We ran r²SCAN on O1 Ta1 (P4/nmm) and found that its theoretical VBM–CBM gap is 0.00 eV.
When As2 Ga2 In5 Sb5 (R3m) (external pressure of 1 GPa) is calculated with r²SCAN, the near-Fermi-level density of states (DOS, window half-width ≈ 0.4 eV) is 0.049 states/eV per atom.
We ran PBEsol on Er1 Mg3 Te4 (Cmmm) and found that its near-Fermi-level density of states (DOS, window half-width ≈ 0.2 eV) is 1.101 states/eV per atom, its spin polarization near EF is -91.67 % and its largest atomic spin magnetic moment is 2.304 Bohr magnetons.
When N2Se3O (Cc) is calculated with r2SCAN+D3(BJ) (remark: doubtful), the electron band mass is 2.73 m₀.
We ran HSE06 on La1 Sn1 (Pm-3m) (remark: without LO-TO splitting) and found that its maximum zone-center phonon frequency (no LO-TO splitting) is 103 cm-1.
We ran HSE06+D3 on ordered Hf0.25Zr0.75Se3 (Cm) (uniaxial strain ∥ [010]: +3%) and found that its lattice constant a is 10.73 angstrom, its unit-cell parameter b is 7.700 angstrom, its unit cell dimension c is 10.36 angstrom, its theoretical density is 5.933 g/cc, its mean nearest-neighbour (NN) spacing is 2.531 angstrom and its min. Se–1NN distance is 2.328 angstrom.
We ran LDA on Mo4Co4SiGe3 (P-43m) (remark: doubtful: it includes the strain energy of another functional's geometry) and found that its enthalpy of formation is -0.08 eV per atom.
We ran PBEsol on Ni1 Pd1 Ti2 (Pm) and found that its volume per atom is 14.1 Å³/atom.
When Pu (I4/mmm) is calculated with PBEsol, the bulk modulus K is 58 GPa. As measured, Pu (P21/m) has a bulk modulus of 54 GPa (298 K).
When Ag1 B1 C4 N3 P1 (R3m) (+2.4% [11-20] uniaxial strain, lateral dimensions fixed) is calculated with r²SCAN (remark: doubtful), the hole conductivity effective mass (directional harmonic mean) is 2.257 m₀.
When Pt1 Se2 Te2 Ti1 (P3m1) is calculated with r²SCAN, the near-Fermi-level density of states (DOS, window half-width ≈ 0.2 eV) is 0.283 states/eV per atom.
We ran vdW-DF-cx on Cd1 O6 Sr1 Ta1 Y1 (F-43m) and found that its volume per atom is 13.9 Å³/atom.